Computed values

gaseous BMe2(OH), name: hydroxydimethylborane by binary-encounter-Bethe (BEB) theory on Hartree-Fock orbitals with an ωB97M-V threshold (remark: not checked against measurements) → peak total electron-impact ionization cross section 9.22 Å², electron energy at the peak of the ionization cross section 80 eV
gaseous In(NMe2), name: (dimethylamido)indium by binary-encounter-Bethe (BEB) theory on Hartree-Fock orbitals with an ωB97M-V threshold (remark: not checked against measurements) → peak total electron-impact ionization cross section 12.9 Å², electron energy at the peak of the ionization cross section 71 eV
gaseous BH2(iPr), name: isopropylborane by binary-encounter-Bethe (BEB) theory on Hartree-Fock orbitals with an ωB97M-V threshold (remark: not checked against measurements) → peak total electron-impact ionization cross section 10.8 Å², electron energy at the peak of the ionization cross section 73 eV
gaseous MoHF5, name: pentafluorohydridomolybdenum by binary-encounter-Bethe (BEB) theory on Hartree-Fock orbitals with an ωB97M-V threshold (remark: not checked against measurements; Hartree-Fock's electronic state may differ from DFT's) → peak total electron-impact ionization cross section 8.29 Å², electron energy at the peak of the ionization cross section 124 eV
gaseous RuCpCl(CO)2, name: dicarbonylchloro(cyclopentadienyl)ruthenium by binary-encounter-Bethe (BEB) theory on Hartree-Fock orbitals with an ωB97M-V threshold (remark: not checked against measurements; Hartree-Fock's electronic state may differ from DFT's) → peak total electron-impact ionization cross section 23.0 Å², electron energy at the peak of the ionization cross section 81 eV
gaseous SiH2(NH2), name: amidodihydridosilicon by binary-encounter-Bethe (BEB) theory on Hartree-Fock orbitals with an ωB97M-V threshold (remark: not checked against measurements) → peak total electron-impact ionization cross section 6.82 Å², electron energy at the peak of the ionization cross section 65 eV
gaseous SiF2(NEtMe), name: (ethylmethylamido)difluorosilicon by binary-encounter-Bethe (BEB) theory on Hartree-Fock orbitals with an ωB97M-V threshold (remark: not checked against measurements) → peak total electron-impact ionization cross section 13.8 Å², electron energy at the peak of the ionization cross section 86 eV
gaseous InClI2, name: chlorodiiodoindium by binary-encounter-Bethe (BEB) theory on Hartree-Fock orbitals with an ωB97M-V threshold (remark: not checked against measurements) → peak total electron-impact ionization cross section 16.4 Å², electron energy at the peak of the ionization cross section 62 eV
gaseous LaCl2(NCO), name: dichloro(isocyanato)lanthanum by binary-encounter-Bethe (BEB) theory on Hartree-Fock orbitals with an ωB97M-V threshold (remark: not checked against measurements; Hartree-Fock's electronic state may differ from DFT's) → peak total electron-impact ionization cross section 14.8 Å², electron energy at the peak of the ionization cross section 77 eV
gaseous CCl2Br2, name: dibromodichloromethane by binary-encounter-Bethe (BEB) theory on Hartree-Fock orbitals with an ωB97M-V threshold (remark: not checked against measurements) → peak total electron-impact ionization cross section 15.1 Å², electron energy at the peak of the ionization cross section 68 eV
gaseous YFCl2, name: dichlorofluoroyttrium by binary-encounter-Bethe (BEB) theory on Hartree-Fock orbitals with an ωB97M-V threshold (remark: not checked against measurements; Hartree-Fock's electronic state may differ from DFT's) → peak total electron-impact ionization cross section 10.8 Å², electron energy at the peak of the ionization cross section 77 eV
gaseous WH2Cl, name: chlorodihydridotungsten by binary-encounter-Bethe (BEB) theory on Hartree-Fock orbitals with an ωB97M-V threshold (remark: not checked against measurements; Hartree-Fock's electronic state may differ from DFT's) → peak total electron-impact ionization cross section 9.16 Å², electron energy at the peak of the ionization cross section 68 eV
gaseous NbI5, name: niobium pentaiodide by binary-encounter-Bethe (BEB) theory on Hartree-Fock orbitals with an ωB97M-V threshold (remark: not checked against measurements; its ionization threshold is unsure; Hartree-Fock's electronic state may differ from DFT's) → peak total electron-impact ionization cross section 29.8 Å², electron energy at the peak of the ionization cross section 55 eV
gaseous Al(hfac), name: (hexafluoroacetylacetonato)aluminium by binary-encounter-Bethe (BEB) theory on Hartree-Fock orbitals with an ωB97M-V threshold (remark: not checked against measurements) → peak total electron-impact ionization cross section 17.2 Å², electron energy at the peak of the ionization cross section 102 eV
gaseous Zn(GeH3)Cl, name: chloro(germyl)zinc by binary-encounter-Bethe (BEB) theory on Hartree-Fock orbitals with an ωB97M-V threshold (remark: not checked against measurements) → peak total electron-impact ionization cross section 10.4 Å², electron energy at the peak of the ionization cross section 66 eV
gaseous SbMe2(NHMe), name: dimethyl(methylamido)antimony by binary-encounter-Bethe (BEB) theory on Hartree-Fock orbitals with an ωB97M-V threshold (remark: not checked against measurements) → peak total electron-impact ionization cross section 15.8 Å², electron energy at the peak of the ionization cross section 68 eV
gaseous Te(OEt)2, name: diethoxotellurium by binary-encounter-Bethe (BEB) theory on Hartree-Fock orbitals with an ωB97M-V threshold (remark: not checked against measurements) → peak total electron-impact ionization cross section 18.0 Å², electron energy at the peak of the ionization cross section 76 eV
gaseous HfCp2Cl, name: chlorobis(cyclopentadienyl)hafnium by binary-encounter-Bethe (BEB) theory on Hartree-Fock orbitals with an ωB97M-V threshold (remark: not checked against measurements; Hartree-Fock's electronic state may differ from DFT's) → peak total electron-impact ionization cross section 29.0 Å², electron energy at the peak of the ionization cross section 71 eV
gaseous SiMe2(CF3), name: dimethyl(trifluoromethyl)silicon by binary-encounter-Bethe (BEB) theory on Hartree-Fock orbitals with an ωB97M-V threshold (remark: not checked against measurements) → peak total electron-impact ionization cross section 12.5 Å², electron energy at the peak of the ionization cross section 88 eV
gaseous Nb(NtBu)Cl3, name: (tert-butylimido)trichloroniobium by binary-encounter-Bethe (BEB) theory on Hartree-Fock orbitals with an ωB97M-V threshold (remark: not checked against measurements; Hartree-Fock's electronic state may differ from DFT's) → peak total electron-impact ionization cross section 24.6 Å², electron energy at the peak of the ionization cross section 75 eV
gaseous SiMe3I, name: iodotrimethylsilane by binary-encounter-Bethe (BEB) theory on Hartree-Fock orbitals with an ωB97M-V threshold (remark: not checked against measurements) → peak total electron-impact ionization cross section 17.3 Å², electron energy at the peak of the ionization cross section 64 eV
gaseous Ga(NHMe)3, name: tris(methylamido)gallium by binary-encounter-Bethe (BEB) theory on Hartree-Fock orbitals with an ωB97M-V threshold (remark: not checked against measurements) → peak total electron-impact ionization cross section 18.6 Å², electron energy at the peak of the ionization cross section 77 eV
gaseous NBr2, name: nitrogen dibromide by binary-encounter-Bethe (BEB) theory on Hartree-Fock orbitals with an ωB97M-V threshold (remark: not checked against measurements) → peak total electron-impact ionization cross section 9.33 Å², electron energy at the peak of the ionization cross section 68 eV
gaseous SiH2(OMe)2, name: dimethoxysilane by binary-encounter-Bethe (BEB) theory on Hartree-Fock orbitals with an ωB97M-V threshold (remark: not checked against measurements) → peak total electron-impact ionization cross section 11.7 Å², electron energy at the peak of the ionization cross section 82 eV
gaseous AlMe3(C2H4), name: (ethylene)trimethylaluminium by binary-encounter-Bethe (BEB) theory on Hartree-Fock orbitals with an ωB97M-V threshold (remark: not checked against measurements) → peak total electron-impact ionization cross section 17.7 Å², electron energy at the peak of the ionization cross section 69 eV
gaseous GaMe2(acac), name: (acetylacetonato)dimethylgallium by binary-encounter-Bethe (BEB) theory on Hartree-Fock orbitals with an ωB97M-V threshold (remark: not checked against measurements) → peak total electron-impact ionization cross section 22.1 Å², electron energy at the peak of the ionization cross section 81 eV
gaseous Pd(OH), name: hydroxopalladium by binary-encounter-Bethe (BEB) theory on Hartree-Fock orbitals with an ωB97M-V threshold (remark: not checked against measurements; Hartree-Fock's electronic state may differ from DFT's) → peak total electron-impact ionization cross section 7.84 Å², electron energy at the peak of the ionization cross section 86 eV
gaseous Mo(PF3), name: (trifluorophosphine)molybdenum by binary-encounter-Bethe (BEB) theory on Hartree-Fock orbitals with an ωB97M-V threshold (remark: not checked against measurements; Hartree-Fock's electronic state may differ from DFT's; a ground state's spin is unsure) → peak total electron-impact ionization cross section 11.2 Å², electron energy at the peak of the ionization cross section 86 eV
gaseous AlMe2(OMe), name: methoxodimethylaluminium by binary-encounter-Bethe (BEB) theory on Hartree-Fock orbitals with an ωB97M-V threshold (remark: not checked against measurements) → peak total electron-impact ionization cross section 13.1 Å², electron energy at the peak of the ionization cross section 74 eV
gaseous GaCl3(PMe3), name: trichloro(trimethylphosphine)gallium by binary-encounter-Bethe (BEB) theory on Hartree-Fock orbitals with an ωB97M-V threshold (remark: not checked against measurements) → peak total electron-impact ionization cross section 23.1 Å², electron energy at the peak of the ionization cross section 72 eV
gaseous InMe(CF3), name: methyl(trifluoromethyl)indium by binary-encounter-Bethe (BEB) theory on Hartree-Fock orbitals with an ωB97M-V threshold (remark: not checked against measurements) → peak total electron-impact ionization cross section 10.9 Å², electron energy at the peak of the ionization cross section 96 eV
gaseous MoMeCl, name: chloro(methyl)molybdenum by binary-encounter-Bethe (BEB) theory on Hartree-Fock orbitals with an ωB97M-V threshold (remark: not checked against measurements; Hartree-Fock's electronic state may differ from DFT's) → peak total electron-impact ionization cross section 11.6 Å², electron energy at the peak of the ionization cross section 69 eV